Relaxed structures from a DFT study of vanadium (V, which isn't a vacancy) on Si's site next to interstitial C in SiC (P63mc); 4H polytype, on the quasi-cubic site of Si

They can include metastable forms, forms that only their symmetry keeps from distorting, and reference structures, such as a clean host or a free molecule. Many lattices were held, and may come from another functional. Learned potentials proposed many of the starting structures, and made any amorphous part.

A supercell with the defect (81 C, 79 Si and 1 V atoms, net moment 1 μB), relaxed in HSE06:
161
Lattice="-6.1558 10.6622 0 7.6948 -2.6655 -10.0772 -12.3116 -5.3311 0" pbc="T T T"
Si 0.014 -5.312 -10.064
Si 1.541 -2.661 -10.076
Si 3.078 0.002 -10.057
Si -4.59 2.666 -10.063
Si -1.527 2.663 -10.073
Si -3.065 5.337 -10.073
Si 3.068 5.321 -10.072
Si 1.527 7.991 -10.071
C -6.143 -5.327 -8.199
C -3.073 -5.332 -8.192
C -7.685 -2.656 -8.198
C -4.617 -2.664 -8.189
C -1.541 -2.667 -8.189
C 1.534 -2.677 -8.199
C 4.615 -2.678 -8.2
C -9.237 -0.003 -8.186
C -6.155 0.005 -8.192
C -3.083 0.002 -8.191
C -0.017 0.002 -8.202
C -10.775 2.664 -8.186
C -7.69 2.666 -8.216
C -4.608 2.668 -8.183
C -1.537 2.664 -8.185
C 1.527 2.669 -8.2
C -6.15 5.331 -8.186
C -3.074 5.332 -8.185
C -0.001 5.329 -8.188
C 3.075 0 -8.142
Si -4.61 -6.22 -7.558
Si -6.156 -3.554 -7.557
Si -3.079 -3.555 -7.559
Si -0.005 -3.558 -7.554
Si -7.692 -0.882 -7.557
Si -4.621 -0.887 -7.559
Si -1.551 -0.89 -7.558
Si 1.496 -0.911 -7.56
Si 4.648 -0.909 -7.574
Si -9.232 1.776 -7.566
Si -6.154 1.782 -7.566
Si -3.075 1.775 -7.554
Si -0.002 1.771 -7.557
Si 3.075 1.815 -7.573
Si -7.691 4.438 -7.568
Si -4.611 4.445 -7.555
Si -1.539 4.44 -7.555
Si 1.533 4.441 -7.555
Si -3.082 7.11 -7.557
Si -0.004 7.102 -7.555
C -7.569 -6.287 -5.715
C -6.155 -3.552 -5.657
C -3.084 -3.56 -5.666
C -9.231 -3.411 -5.714
C 1.391 -0.972 -5.715
C -10.785 -0.88 -5.66
C -7.682 -0.862 -5.664
C -4.631 -0.886 -5.665
C -1.585 -0.893 -5.666
C -12.309 1.762 -5.661
C -9.234 1.774 -5.669
C -6.152 1.789 -5.67
C -3.082 1.776 -5.66
C -0.007 1.768 -5.659
C -10.743 4.443 -5.666
C -7.69 4.427 -5.674
C -4.613 4.443 -5.662
C -1.542 4.44 -5.66
C -6.181 7.073 -5.665
C -3.087 7.109 -5.66
V 3.09 0.008 -5.223
Si -6.121 -5.332 -5.035
Si -4.615 -2.662 -5.041
Si -1.549 -2.671 -5.046
Si -7.68 -2.634 -5.034
Si -9.235 -0.001 -5.045
Si -6.153 0.02 -5.044
Si -3.1 0.001 -5.039
Si -0.039 -0.024 -5.046
Si -10.772 2.666 -5.045
Si -7.697 2.66 -5.044
Si -4.615 2.672 -5.041
Si -1.542 2.663 -5.038
Si 1.529 2.673 -5.041
Si -9.214 5.327 -5.047
Si -6.161 5.312 -5.043
Si -3.078 5.333 -5.039
Si -0.003 5.329 -5.039
Si -4.656 7.977 -5.046
Si -1.535 7.985 -5.041
C -8.557 -4.942 -3.514
C -9.7 -5.6 -3.262
C -9.24 -0.005 -3.151
C -6.141 0.047 -3.152
C -0.107 -0.019 -3.151
C -10.776 2.663 -3.152
C -7.7 2.655 -3.152
C -9.183 5.323 -3.157
C -6.161 5.298 -3.151
C -4.683 7.912 -3.151
C -7.707 7.984 -3.154
C -10.766 -2.689 -3.145
C -4.6 -2.655 -3.148
C -7.622 -2.543 -3.139
C -12.312 -0.001 -3.15
C -3.111 0.005 -3.148
C -13.864 2.684 -3.146
C -4.612 2.679 -3.149
C -1.542 2.666 -3.146
C -12.166 5.334 -3.14
C -3.073 5.331 -3.147
Si -10.934 -4.455 -2.499
Si -12.31 -1.776 -2.52
Si -9.222 -1.777 -2.509
Si -3.072 -1.77 -2.522
Si -6.102 -1.699 -2.515
Si -13.846 0.891 -2.52
Si -10.772 0.889 -2.522
Si -7.7 0.888 -2.521
Si -4.618 0.916 -2.513
Si -1.591 0.89 -2.517
Si -15.478 3.419 -2.499
Si -6.161 3.538 -2.516
Si -12.302 3.566 -2.51
Si -9.23 3.552 -2.524
Si -3.075 3.561 -2.516
Si -10.676 6.228 -2.514
Si -7.673 6.21 -2.523
Si -4.637 6.171 -2.518
Si -6.186 8.865 -2.52
Si -7.36 -4.251 -2.446
C -10.786 -4.442 -0.624
C -12.307 -1.774 -0.627
C -9.228 -1.78 -0.618
C -6.137 -1.765 -0.622
C -13.845 0.891 -0.627
C -10.771 0.889 -0.625
C -7.695 0.886 -0.626
C -4.615 0.898 -0.615
C -1.545 0.891 -0.622
C -15.395 3.54 -0.625
C -6.156 3.548 -0.617
C -12.31 3.56 -0.619
C -9.235 3.556 -0.63
C -3.077 3.555 -0.615
C -13.811 6.24 -0.614
C -10.749 6.227 -0.618
C -7.688 6.219 -0.627
C -4.618 6.21 -0.622
C -9.226 8.887 -0.627
C -6.157 8.882 -0.622
Si -13.846 -2.663 -0.003
Si -10.773 -2.663 0
Si -15.384 0.002 -0.003
Si -12.309 0.001 -0.002
Si -9.234 0 0
Si -3.08 -0.003 -0.002
Si -13.847 2.663 0
Si -10.772 2.665 -0.002
Si -7.702 2.664 -0.005
Si -15.384 5.332 -0.039
Si -6.16 5.327 -0.003
Si -7.695 7.993 0
